First-principles data

HSE06 predicts that a Cr substitutional on Al in gahnite (zinc aluminate) (1 in 8) has a substitution energy E<sub>sub</sub> of 2.0 eV.
r²SCAN+SOC predicts that SrGa<sub>5</sub> [P6/mmm] (remark: doubtful: it includes the strain energy of another functional's geometry) has a ΔE<sub>f</sub> of -0.3 eV/atom.
SCAN+rVV10 gives a (100)-oriented CaPtGe surface [Imm2] (8.6 Å film) (remark: doubtful: it includes the strain energy of another functional's geometry) a surface energy of 1.4 J m⁻².
PBEsol predicts that a neutral Bi-on-Sc antisite (4-fold site) in Sc<sub>4</sub>BiS<sub>2</sub> [P2<sub>1</sub>/m] (28-atom cell) has an average DOS within approximately ±0.4 eV of the Fermi level of 0.584 states/eV per atom.
HSE06 gives an In substitutional on Sc in ScZr<sub>4</sub>N<sub>4</sub> [I4/m] (1 in 4) a substitution energy E<sub>sub</sub> of 4.3 eV.
r²SCAN predicts that the (100) surface of Ra2MgF6 [I4/mmm] (8.2 Å film) has a surface energy of 0.6 J m⁻².
PBEsol gives a (110)-oriented Ru<sub>2</sub>AuAl<sub>3</sub> surface [P4/mmm] (10.9 Å film) an average DOS within approximately ±0.2 eV of the Fermi level of 0.358 states/eV per atom.
TASK gives MgPb<sub>3</sub>SnS<sub>5</sub> [R3m] an average electron effective mass of 0.30 m_e.
PBEsol gives a neutral Ni-on-Al antisite in Ti<sub>2</sub>Ir<sub>2</sub>NiCuAl<sub>2</sub> [P-4m2] (32-atom cell, from the pure elements) an energy of formation of 1.6 eV.
SG4 predicts that a (100) film of Ca<sub>2</sub>AlF<sub>8</sub> (about 13 Å thick (on the ordered crystal's own axes), with Ba for the outermost Ca) has a calculated bandgap of 0.0 eV.
vdW-DF3-opt2 predicts that a (100)-oriented TiMoAl<sub>2</sub> surface [Imm2] (12.2 Å film) has an average DOS within approximately ±0.2 eV of the Fermi level of 0.805 states/eV per atom.
PBEsol gives neutral interstitial O in K<sub>4</sub>Ta<sub>3</sub>BiO<sub>12</sub> [Im-3m] (40-atom cell) a calculated largest energy gap near the Fermi level of 0.854 eV and a calculated occupied-unoccupied gap of 0.854 eV.
PET-OMAD-S (machine-learned potential) predicts that LiBa3SrB3N6 [R-3m] (remark: doubtful: the cell and its end members may not have kept one structure) has a LiSr<sub>4</sub>B<sub>3</sub>N<sub>6</sub>–LiBa<sub>4</sub>B<sub>3</sub>N<sub>6</sub> mixing energy (Im-3m endmembers as reference) of -0.362 meV per atom.
PET-OMAD-S (machine-learned potential) predicts that Ti<sub>3</sub>RhPt<sub>2</sub> [P4/mmm] (remark: without LO-TO splitting) has an ω<sub>max</sub>(Γ) of 269 1/cm.
PBEsol predicts that a Cd substitutional on Al in Ti<sub>3</sub>Mo<sub>3</sub>PtAl [R3] (1 in 4) has a substitution energy E<sub>sub</sub> of 1.5 eV.
LDA gives a (110) film of K<sub>2</sub>CuO<sub>2</sub> (about 11 Å thick (on the ordered crystal's own axes), with Co for the outermost Cu) (remark: doubtful: the run may have ended in a false, metastable or unconverged electronic or spin state) a net magnetization of 0.3 μ_B/atom.